cubic Ta<sub>3</sub>Zn<sub>2</sub>N in P4<sub>1</sub>32, Se<sub>N</sub> defect, 1 in 4 by r2SCAN+D3(BJ) -> ΔE<sub>sub</sub> 4.69 eV
SnSiGe2 in P-4m2, Al substituting for Si (site 1 of 2), 1 in 8 by HSE (remark: doubtful: it includes the strain energy of another functional's geometry) -> ΔE<sub>sub</sub> 0.28 eV
Nb3B4 in C2/m, Ag substituting for Nb (12-fold site), 1 in 15 by GGA-PBEsol -> ΔE<sub>sub</sub> 4.93 eV
Na4MgGe2Se6 in C2, Ca substituting for Na (site 4 of 4), 1 in 8 by MACE-MPA-0+D3(BJ) (machine-learned potential) -> ΔE<sub>sub</sub> -1.78 eV
orthorhombic Mo<sub>5</sub>RuPtAl in Pmm2, Ni<sub>Pt</sub> defect, 1 in 4 by r²SCAN -> ΔE<sub>sub</sub> 0.69 eV
tetragonal MgMnP in P4/nmm, Ag<sub>Mg</sub> defect, 1 in 8 by GGA-PBEsol -> ΔE<sub>sub</sub> 0.75 eV
hexagonal Hf<sub>5</sub>In<sub>3</sub> in P6<sub>3</sub>/mcm, W<sub>Hf</sub> defect (8-fold site), 1 in 20 by BLYP (remark: doubtful: it includes the strain energy of another functional's geometry) -> ΔE<sub>sub</sub> 0.83 eV
tetragonal Rh<sub>3</sub>Al in I4/mmm, Hg<sub>Al</sub> defect, 1 in 8 by MACE-MPA-0 (machine-learned potential) -> ΔE<sub>sub</sub> 2.73 eV